First-principles data

* zinc-blende indium arsenide: r²SCAN+rVV10 ρ_calc 5.60 g/cm^3, energy above the lowest-energy combination of other phases -274 meV per atom, cohesive energy E_c 3.21 eV atom⁻¹ [observed: density 5.67 g/cm³ (zincblende, 300 K), cohesive energy 3.1 eV per atom (298 K)]
* tetragonal potassium sodium oxide KNaO (P4/nmm): DFT-r2SCAN net spin moment 0.00 μ_B/atom